First-principles data

Within r²SCAN on HSE06 geometries, a pair made of a Ge dopant on a Zr site and an O self-interstitial in monoclinic zirconium dioxide in No. 14 (charge +1, spin 1/2, about C1 symmetry, nucleus: Zr with 8 O at 2.05 to 2.84 Å, 2.84 Å from the atom with the most spin) is found to have a quadrupolar coupling constant of ⁹¹Zr of -60.4 MHz and a spin-up minus spin-down electron count in the atom's Voronoi cell of -0.004 electrons.